DFT results

CeCuOS (P4/nmm), neutral O vacancy, 32-atom cell, from the pure elements | vdW-DF2 (remark: doubtful: it includes the strain energy of another functional's geometry) | formation energy 5.98 eV
V3Sn (P4/mmm), neutral vanadium on the tin site, 32-atom simulation cell, V-rich chemical potentials | PBEsol | formation energy 0.18 eV